Calculated properties

Ca$_{2}$LaTaN$_{4}$ (Pmn2$_{1}$) was studied in r²SCAN, where its powder d equals 5.92 pm/V, its largest d with pump and harmonic polarised alike equals 12.5 pm/V and its Miller ratio equals 0.071 pm/V.